Simulation summary

Compound  Symmetry  Functional  Hole mass (harmonic mean over directions) [m_e]
AgLiCdSiS4  I-4  r²SCAN  1.137